First-principles data

## As2Au3Ba6Sb (space group Immm, #71)
optB88-vdW results
enthalpy of mixing ΔH_mix from the Fm-3m end members Ba2AuSb and Ba2AuAs: 1.077 meV per atom

## ordered Ge0.75Si0.25C (space group Pm, #6), Ga dopant on a Si site (GaSi), 1 out of 4
DFT (LDA) results
mean density of states in a window of roughly ±0.4 eV centred on E_F: 0.246 states/eV per atom

## Ag6CsRbS4 (space group C2/m, #12)
MACE-MPA-0 (machine-learned potential) results
bulk elastic modulus: 14 GPa

## arsenopyrite-type FeSSb
hybrid DFT (HSE06) results
mean interatomic distance between sulfur and its 3 nearest neighbouring atoms: 2.218 Å

## In2Ga2N3As (space group P3m1)
hybrid DFT (HSE06) results
remark: doubtful: it includes the strain energy of another functional's geometry
formation enthalpy: -0.06 eV/atom

## PdSe2(010) (space group Pa-3, #205), 12.0 Å thick
optB88-vdW results
remark: doubtful: it includes the strain energy of another functional's geometry
surface energy γ: 0.33 J/m^2

## IrRu4 (space group R-3m, #166), neutral missing Ir atom (VIr), 35 atoms per supercell
DFT (r2SCAN) results
mean outward relaxation of the nearest neighbours around the defect: -0.019 Å
maximum host-atom displacement: 0.037 Å

## CsK2Au2 (space group Cmc21), (100) surface, 5.1 Å film
DFT (PBEsol) results
surface energy γ: 0.16 J/m^2